AuAl (space group No. 166) by DFT (PBEsol) → electronic density of states near the Fermi level (within about 0.2 eV) 0.347 states/eV per atom, ⟨v_F⟩ 10.46 10⁵ m/s, Voigt–Reuss–Hill shear modulus 21.47 GPa, E_Hill 60.70 GPa, elastic stiffness coefficient c11 113.4 GPa, elastic stiffness coefficient c12 100.6 GPa
PtNi3 (space group No. 12), +1% strain applied along the [001] axis by DFT (PBEsol) → electronic density of states near the Fermi level (within about 0.2 eV) 1.638 states/eV per atom, spin polarisation near the Fermi level -72.08 %, maximum site-projected spin moment 0.700 μB
L12 NbCo3 by DFT (PBEsol) → electronic density of states near the Fermi level (within about 0.2 eV) 0.998 states/eV per atom, ⟨v_F⟩ 2.619 10⁵ m/s, Voigt–Reuss–Hill shear modulus 146.7 GPa, E_Hill 371.1 GPa, elastic stiffness coefficient c11 405.0 GPa, elastic stiffness coefficient c12 192.0 GPa
W2CoAl5 (space group No. 123), +1.5% uniaxial deformation along [100], cell otherwise fixed by PW91 → electronic density of states near the Fermi level (within about 0.2 eV) 0.419 states/eV per atom, spin polarisation near the Fermi level -53.84 %, maximum site-projected spin moment 1.263 μB, total energy per atom referenced to zero strain 2.594 meV atom⁻¹, uniaxial stress σ (positive in tension) 3.628 GPa
MnFe2Co (space group No. 10) by DFT (PBE) → electronic density of states near the Fermi level (within about 0.2 eV) 1.225 states/eV per atom, spin polarisation near the Fermi level 35.45 %, maximum site-projected spin moment 2.299 μB
B2 MnNi by DFT (PBEsol) → electronic density of states near the Fermi level (within about 0.2 eV) 0.777 states/eV per atom, ⟨v_F⟩ 3.461 10⁵ m/s, spin polarisation near the Fermi level -63.11 %, elastic stiffness coefficient c12 172.4 GPa, elastic stiffness coefficient c44 120.7 GPa, maximum site-projected spin moment 3.333 μB
TlHgCl3 (space group No. 221) by rVV10 → electronic density of states near the Fermi level (within about 0.2 eV) 0.082 states/eV per atom
TiW3 (space group C2/m), +2% uniaxial strain along [010], other dimensions held by DFT (r2SCAN) → electronic density of states near the Fermi level (within about 0.2 eV) 0.703 states/eV per atom, total energy per atom referenced to zero strain 6.854 meV atom⁻¹, uniaxial stress σ (positive in tension) 7.042 GPa
AlB2-type hafnium diboride (space group No. 191), +3% uniaxial deformation along [0001], cell otherwise fixed by DFT (PBE) → electronic density of states near the Fermi level (within about 0.2 eV) 0.097 states/eV per atom, total energy per atom referenced to zero strain 11.49 meV atom⁻¹, uniaxial stress σ (positive in tension) 12.38 GPa
Se (space group C2/m) by DFT (PBEsol) (remark: doubtful: the k-mesh, or the interpolation on it, may be too coarse) → electronic density of states near the Fermi level (within about 0.2 eV) 0.178 states/eV per atom
nickel monoboride (space group No. 63), +0.75% strain applied along the [001] axis by DFT (PBEsol) → electronic density of states near the Fermi level (within about 0.2 eV) 0.282 states/eV per atom, ⟨v_F⟩ 4.842 10⁵ m/s, total energy per atom referenced to zero strain 0.371 meV atom⁻¹, uniaxial stress σ (positive in tension) 2.088 GPa
InGaSTe2, sheet by DFT (PBE) → electronic density of states near the Fermi level (within about 0.2 eV) 0.356 states/eV per atom
Ti2Nb3CN4 (space group No. 71), under biaxial strain of +2.4% in the (010) plane by DFT (PBEsol) → electronic density of states near the Fermi level (within about 0.2 eV) 0.424 states/eV per atom, mean biaxial stress (tension positive) 14.10 GPa
FeCoPdNi (space group No. 47) by vdW-DF-cx → electronic density of states near the Fermi level (within about 0.2 eV) 0.743 states/eV per atom, ⟨v_F⟩ 3.537 10⁵ m/s, spin polarisation near the Fermi level -57.84 %, maximum site-projected spin moment 2.840 μB
Cd2BiAsSe6 (space group No. 157) by DFT (PBE) → electronic density of states near the Fermi level (within about 0.2 eV) 0.683 states/eV per atom
Cu2MnSn (space group No. 63) by WC → electronic density of states near the Fermi level (within about 0.2 eV) 0.515 states/eV per atom, spin polarisation near the Fermi level -25.89 %, maximum site-projected spin moment 3.433 μB; vs experiment: Cu2MnSn (Heusler, Fm-3m): ordered moment = 4.1 μB (for Mn)